[v2-sregTM] AuPt2 (I4/mmm, No. 139), (100) face, 7.0 Å thick film: work function = 4.97 eV
[DFT-LDA] GeSi4C4Sn (Cm, No. 8), Al replacing Ge (Al(Ge)), sublattice concentration 1/5: density of states within about 0.4 eV of the Fermi level = 0.096 states/eV per atom
[DFT (r2SCAN)] Al4Cu2Co (R-3m, No. 166), neutral O interstitial defect (O(i)), 28-atom cell, μi = μi(pure element): defect formation energy = -2.95 eV
[DFT-LDA] MgAu2F8 (C2/m), sheet, 1 layer: ionization potential = 8.14 eV
[hybrid DFT (HSE06)] zinc-blende BePo (F-43m): mean electron mass = 0.33 electron masses
[hybrid DFT (HSE06)] Al5Pt4Rh (P4/m, No. 83), neutral Al vacancy defect (Vac(Al)) (8-fold site), 30-atom cell, μi = μi(pure element) (remark: doubtful: it includes the strain energy of another functional's geometry): defect formation energy = 1.66 eV
[DFT-LDA] Ruddlesden-Popper SnBa2O4 (remark: doubtful: it includes the strain energy of another functional's geometry): energy of formation = -2.88 eV per atom
[HSE06+D3(BJ)] Ga2In6Se7S (P3m1, No. 156), neutral In self-interstitial (In(i)), 48-site supercell: calculated widest gap near the Fermi level = 0.974 eV, calculated gap between filled and empty levels = 0.000 eV